Computed values

DFT-r2SCAN gives the (10-1) surface of BiInO4 (P21/c) a specific surface energy of 1.3 J m-2.

DFT-r2SCAN gives Ba<sub>8</sub>W<sub>7</sub>N<sub>24</sub>Te(1 1 -1) surface (P1) (remark: may be polar) a specific surface energy of 0.8 J m-2.

DFT-r2SCAN gives the (11-24) surface of BaZn(CO3)F2 (P63/m) a specific surface energy of 0.6 J m-2.

DFT-r2SCAN gives HfZr<sub>3</sub>(21-30) surface (P6<sub>3</sub>/mmc) a specific surface energy of 1.9 J m-2.

DFT-r2SCAN predicts that Y<sub>16</sub>Al<sub>15</sub>TiO<sub>48</sub>(1 0 -1) surface (P-1) has a specific surface energy of 1.6 J m-2.

DFT-r2SCAN predicts that the (0001) surface of Zr2O (P-31m) has a specific surface energy of 1.7 J m-2.

r²SCAN+rVV10 predicts that AgCuZnSnTe<sub>4</sub>(1 0 1) surface (I-4) has a specific surface energy of 0.5 J m-2.

DFT-r2SCAN predicts that Hg<sub>2</sub>GeSiP<sub>4</sub>(1 0 1) surface (I-4) (remark: may be polar) has a specific surface energy of 0.7 J m-2.

DFT-r2SCAN gives K<sub>2</sub>(N<sub>3</sub>)Br(10-11) surface (R-3m) a specific surface energy of 0.2 J m-2.

DFT-r2SCAN gives Tm<sub>13</sub>In<sub>2</sub>(1 0 1) surface (P-1) a specific surface energy of 1.1 J m-2.

r²SCAN+rVV10 predicts that silica(2 0 -1) surface (C2/m) (remark: perhaps lowered by a distortion) has a specific surface energy of 1.1 J m-2. In experiments on SiO2 (amorphous, fused silica), the mean surface energy is 0.3 J/m² (approximate, solid-vapour).

DFT-r2SCAN gives PdCu<sub>5</sub>Ga<sub>2</sub>(1 0 1) surface (Pbam) a specific surface energy of 1.5 J m-2.

DFT-r2SCAN predicts that orthorhombic lithium thioindate(0 1 0) surface has a specific surface energy of 0.5 J m-2.

r²SCAN+rVV10 gives BaSrZrSnO<sub>6</sub>(0 0 1) surface (P4/nmm) a specific surface energy of 1.3 J m-2.

r²SCAN+rVV10 gives InRe<sub>4</sub>C<sub>14</sub>O<sub>14</sub>I<sub>3</sub>(0 0 1) surface (P-1) (remark: perhaps lowered by a distortion) a specific surface energy of 0.1 J m-2.

r²SCAN+rVV10 gives BaSrGdNbO<sub>6</sub>(0 0 1) surface (P2<sub>1</sub>) a specific surface energy of 1.2 J m-2.

r²SCAN+rVV10 predicts that MgZnSn<sub>2</sub>As<sub>4</sub>(1 0 1) surface (I-4) (remark: may be polar) has a specific surface energy of 0.9 J m-2.

DFT-r2SCAN gives La<sub>8</sub>Sc<sub>7</sub>InO<sub>24</sub>(2 0 1) surface (P-1) a specific surface energy of 1.2 J m-2.

DFT-r2SCAN gives the (201) surface of CaMg15Te8S8 (C2) a specific surface energy of 0.5 J m-2.

DFT-r2SCAN predicts that the (010) surface of Y2MgGe2 (Cmmm) has a specific surface energy of 0.9 J m-2.

DFT-r2SCAN predicts that the (010) surface of RuIr8As23 (Pm) (remark: may be polar) has a specific surface energy of 1.1 J m-2.

DFT-r2SCAN predicts that the (11-1) surface of Mg15OsSi16O48 (Cm) has a specific surface energy of 1.0 J m-2.

r²SCAN+rVV10 gives the (121) surface of Hg3TeS2 (Imm2) a specific surface energy of 0.4 J m-2.

DFT-r2SCAN predicts that the (331) surface of LiPd2Al (Fm-3m) has a specific surface energy of 1.4 J m-2.